First-principles data

diamond cubic Si, Te-vacancy complex, charge 0, spin 1, about C3v symmetry, nucleus: Si with 4 Si at 2.35 to 2.37 Å, 2.37 Å from the atom with the most spin, mean of 6 alike / DD-PBE0 on HSE06 geometries (remark: the ground state is unsure; the isotropic part lacks core polarization) / Fermi-contact hyperfine coupling a for silicon-29 -9.46 MHz / ²⁹Si anisotropic hyperfine parameter b (with A∥ = a + 2b) -2.32 MHz